Simulation summary

Q: What does r2SCAN+rVV10 give for the zinc-blende BN(110)/rutile-type RuO<sub>2</sub>(100) interface (remark: this method missed its lab check)?
A: The static permittivity of the film's bulk crystal along the normal is 6.94 and the electronic permittivity of the film's bulk crystal along the normal is 4.47.